Calculated properties

VBeCsTe3 in P21/m, No. 11 | r²SCAN+rVV10 | electrons per atom (filled shells, Te 5p) 4.6 | band centre from the valence band top (filled shells, Te 5p) -2.59 eV